Calculated properties

crystal, space group, case, method, calculated widest gap near the Fermi level [eV], calculated gap between filled and empty levels [eV], measured
ordered Ga0.8Al0.2As, "R3m, rhombohedral", "neutral gallium monovacancy (VGa) (site 1 of 4), 40-atom simulation cell", r2SCAN+D3(BJ), 0.933, 0.000, "Ga0.8Al0.2As (alloy, F-43m): band gap 1.7 eV (film, host layers of quantum well solar cell)"